First-principles data

gas-phase reaction Sn(hfac)2 → Sn(hfac) + hfac, hfac: hexafluoroacetylacetonato by a collision-limit estimate on ωB97M(2)//PBE0-D3(BJ) (remark: not checked against measurements) -> log10 of the upper limit to the high-pressure-limit rate constant (s⁻¹) at 200 °C -21.2, log10 of the upper limit to the high-pressure-limit rate constant (s⁻¹) at 300 °C -13.8, log10 of the upper limit to the high-pressure-limit rate constant (s⁻¹) at 400 °C -8.6
Hf(NEtMe)4 adsorbed on Ru(0001), with a quarter layer of O in hcp hollows (2×2), coverage 0.57 × 10¹⁴ cm⁻², molecular state by r²SCAN+rVV10 -> shortest N(adsorbate)-Ru(surface) bond length 2.25 Å, shortest Hf(adsorbate)-O(surface) bond length 2.10 Å, shortest H(adsorbate)-Ru(surface) bond length 1.94 Å, largest change in hafnium-nitrogen bond length on adsorption 0.196 Å, largest change in carbon-hydrogen bond length on adsorption 0.041 Å, largest change in carbon-nitrogen bond length on adsorption 0.035 Å
F_i at the Σ3 (112)[1-10] STGB in CsCl-type NiAl, solute coverage of one atom per 0.80 nm² by DFT-PBEsol (remark: not checked against measurements) -> Rice-Wang strengthening energy per solute atom (positive = strengthening, negative = embrittling), solute in its most stable site on either fracture surface -3.76 eV
gaseous CH3CHF, name: 1-fluoroethyl radical by ωB97M-V//ωB97X-D3(BJ) -> positive-ion energy change on relaxing from the neutral's geometry -0.69 eV
amorphous oxide with a metal composition of In:Ga:Zn = 1:3:2, O atom (bonded to 2 Ga and 1 Zn at 1.85 to 1.98 Å) (the lower in coupling of 2 such), quenched structure 1, no defects by HSE06 on r²SCAN geometries (remark: such values missed their lab check; a learned potential made the glass) -> C_Q (e²qQ/h) of ¹⁷O 4.42 MHz
Si(100)-(2×1), with one H on each dimer atom, reaction Si-H* + HfCl4 → Si-Cl* + HfHCl3 (ligand's swap with surface hydrogen), 1.18 nm² cell by ωB97M-V//r²SCAN+rVV10 (remark: not checked against measurements) -> energy barrier measured from the adsorbed state 1.23 eV, ΔE‡ measured from the infinitely separated reactants 0.68 eV, Eb,rev referenced to the adsorbed products 0.34 eV, overall barrier height, largest energy difference between any state and a later, higher one, counting desorption 1.63 eV
amorphous TiO2 with 4.1 OH per nm², MoOF4 adsorbed, 1.46 nm² cell by transition-state theory on ωB97M-V//r²SCAN+rVV10 (remark: not checked against measurements; one patch of a glass that a learned potential made) -> Arrhenius activation energy Ea,des for desorption of the intact molecule, T = 250 °C 1.32 eV, lg(k_des/s⁻¹), molecular desorption, T = 150 °C 2.4, lg(k_des/s⁻¹), molecular desorption, T = 250 °C 5.4, lg(k_des/s⁻¹), molecular desorption, T = 350 °C 7.4, lg(k_des/s⁻¹), molecular desorption, T = 450 °C 8.9
otherwise H-covered 4H-SiC(11-20), reaction H(g) + NH2* → NH* + H2(g) (abstraction by a radical) at a surface Si atom, a neighbouring C bears H, 1.07 nm² cell by transition-state theory on ωB97M-V//r²SCAN+rVV10 with a CCSD(T) cluster correction (remark: r2SCAN+rVV10 missed its lab check on barriers) -> log10 of the gas-surface reaction rate in s⁻¹ per free site at a reactant gas pressure of 1 Torr and 1100 °C 2.7, log10 of the gas-surface reaction rate in s⁻¹ per free site at a reactant gas pressure of 1 Torr and 1350 °C 3.1, log10 of the gas-surface reaction rate in s⁻¹ per free site at a reactant gas pressure of 1 Torr and 1600 °C 3.4
aqueous Al(OH)2(H2O)-NHAl(OH)2(H2O) + HBr reaction (Al–N cleavage, AlN cluster model), extra explicit H2O: 3, etchant: 1 mol/L, preassociated, pathway: direct, no adduct by ωB97M-V/C-PCM//B3LYP-D4 (remark: this method missed its lab check; includes the metal's uptake of water; the metal may hold too few waters; forms with a further bridge, which can be much lower, were left out) -> G(reactant complex) − G(separated reactants) at 25 °C -44.0 kJ mol⁻¹, Gibbs free energy of the transition state (Al–Br formation, Al–N cleavage) relative to the separated reactants at 25 °C 13.3 kJ mol⁻¹, ΔGPC relative to isolated reactants (T = 25 °C) -73.8 kJ mol⁻¹
AlMe2Cl adsorbed on a free sheet of graphene, coverage 0.77 × 10¹⁴ cm⁻², molecular state by r²SCAN+rVV10 (remark: not checked against measurements) -> E(adsorbate/surface) − E(surface) − ½E([AlMe2Cl]2) 0.21 eV
gaseous BFCl, name: chlorofluoroboron by ωB97M-V without VV10//ωB97X-D3(BJ) -> net dipole moment 0.17 D
a free-standing (001) film of 2 cation layers cut from polar orthorhombic (Pca21) Hf0.5Zr0.5O2, polar axis c, Hf and Zr in alternate planes, with 1 × (F⁻ added on the positive face and O replaced by F on the negative face) per 26 Å² cell by r²SCAN+rVV10 (remark: not checked against measurements; it may have no barrier to the lower form; only metastable; the k-mesh can miss a band edge) -> electron affinity of the P+ face measured from the bulk EC 3.19 eV, Eea relative to the bulk conduction-band edge (negatively polarised face) 3.16 eV